Formula & Space group & Theory & Result \\
\hline
monoclinic KCrP$_{4}$O$_{12}$ & C2/m & r2SCAN+U & magnetisation 0.13 T \\
monoclinic Rh$_{2}$Pd$_{4}$Pt$_{5}$ & C2/m & r2SCAN & magnetisation 0.43 T; spin polarisation at Fermi level -11 % \\
Ca6NpO8 & Fm-3m & r2SCAN+U & magnetisation 0.15 T \\
cubic AgMn$_{4}$Se$_{8}$ & F$\bar{4}$3m & r2SCAN & magnetisation 0.52 T; spin polarisation at Fermi level 100 % \\
Rb3UPu2Se6 & C2/m & r2SCAN+rVV10 & magnetisation 0.40 T \\
orthorhombic Sc$_{6}$FeZn$_{5}$ & Immm & r2SCAN & magnetisation 0.009 T; spin polarisation at Fermi level -6 % \\
monoclinic LiTi$_{2}$Cl$_{6}$ & C2/m & r2SCAN+U+rVV10 & magnetisation 0.18 T \\
Co6Ni5Ir & Cmmm & r2SCAN & magnetisation 1.38 T; spin polarisation at Fermi level -55 % \\
monoclinic Mn$_{5}$O$_{8}$ & C2/m & r2SCAN+U & magnetisation 0.68 T \\
monoclinic RbNp(PO$_{4}$)$_{2}$ & C2/m & r2SCAN & magnetisation 0.11 T \\
monoclinic Y$_{2}$Fe$_{14}$Ga$_{3}$C$_{2}$ & C2/m & r2SCAN & magnetisation 1.44 T; spin polarisation at Fermi level -3 % \\
Cl$_{6}$Cs$_{2}$KPu & P2$_{1}$/c & r2SCAN+U & magnetisation 0.16 T \\